DFT results

Compound & Space group & Functional & Interband ε2 (3 eV) & Interband ε2 (5 eV) \\
\hline
SrFe2Ga9 & P6/mmm & r2SCAN & 24 & 9.9 \\